| Formula | Space group | System | Functional | Remark | log10 diffusivity (m²/s, T = 100 °C) | log10 diffusivity (m²/s, T = 400 °C) | log10 diffusivity (m²/s, T = 800 °C) | Effective activation energy of diffusivity, −k_B d(ln D)/d(1/T), at 400 °C [eV] | Common logarithm of the diffusion frequency factor D₀ in m²/s at 400 °C |
|---|---|---|---|---|---|---|---|---|---|
| V2N (divanadium nitride) | P-31m, #162 | diffusion of interstitial carbon, on the way C takes a site of N and pushes that atom out, in the fastest direction, along [001] | RPBE + harmonic transition-state theory on rescaled r²SCAN geometries and vibrations | not checked against measurements; the lowest interstitial has a host atom off its site, which may take a high barrier to reach; in the undisturbed crystal it would dissolve less, bind to vacancies more strongly and perhaps move faster; one saddle of the network is mostly a move of host atoms, with an assumed prefactor | -40.2 | -25.2 | -18.3 | 2.48 | -6.6 |
| TiAl3 | I4/mmm | He migration by the interstitial mechanism, in the fastest direction, within the (001) plane | r²SCAN+rVV10 + harmonic transition-state theory on rescaled r²SCAN geometries and vibrations | not checked against measurements; most of the impurity would be trapped at vacancies, so a measured diffusivity would be lower | -14.8 | -10.4 | -8.4 | 0.73 | -4.9 |
| Ru (elemental ruthenium) | P6_3/mmc, #194 | diffusion of interstitial sulfur, in the slowest direction, along [001] | RPBE + harmonic transition-state theory on rescaled r²SCAN geometries and vibrations | not checked against measurements; the small cell strains the interstitial, raising its energy; the small cell strains the saddle, raising its energy; most of the impurity would be trapped at vacancies, so a measured diffusivity would be lower | -20.3 | -14.1 | -11.2 | 1.02 | -6.4 |
| Ta (elemental tantalum) | Im-3m, #229 | diffusion of interstitial argon | RPBE + harmonic transition-state theory on rescaled r²SCAN geometries and vibrations | not checked against measurements; most of the impurity would be trapped at vacancies, so a measured diffusivity would be lower | -13.7 | -10.7 | -9.4 | 0.50 | -7.0 |